According to r²SCAN-D4//ωB97X-D3(BJ), the gas-phase dissociation NbO2(OH) → NbO2 + OH (remark: not checked against measurements) has a bond dissociation energy at 0 K of 4.84 eV. According to ωB97M-V//r²SCAN+rVV10, the reaction SiH4(g) + Cl* → H* + SiH3Cl(g) (exchange with a surface group; the two bonds swap partners) at a surface Si atom on Cl-covered Si(001)-2×1, strained by +3.0% in its plane (2.51 nm² cell) (remark: not checked against measurements) has an activation barrier (from the adsorbed state) of 1.53 eV, a transition-state energy (relative to the separated reactants) of 1.38 eV, a reverse barrier (from the adsorbed products) of 1.63 eV and an overall barrier (largest rise from any state to a later one, desorption included) of 1.53 eV. According to r²SCAN with HSE06 band edges, Sb on C's site in 4H-SiC in P63mc (on the 2b site with 4 Si neighbours at a mean 1.88 Å, in the growth that favours it most, with chemical potentials relative to the elements of 0 eV for Sb and -0.59 eV for C) (remark: not converged with the cell's size; the defect may not keep this charge in a larger cell; not checked against measurements) has a formation energy with Fermi level at valence band top (charge +2) of 5.20 eV. At the TASK on r²SCAN+rVV10 geometries level, a short-circuited Pt(111)/wurtzite Al0.67Sc0.33N(0001)/Pt(111) capacitor (10 cation layers thick, ordered alloy with minority cations in zigzag chains, fcc Pt strained to match the film, abrupt interfaces, single domain) (remark: the same calculation in r2SCAN+rVV10 missed its lab check; includes any change in the interface's bonding) shows a change in the electron barrier on polarization switching (pointing away from the electrode minus toward it) of -0.34 eV.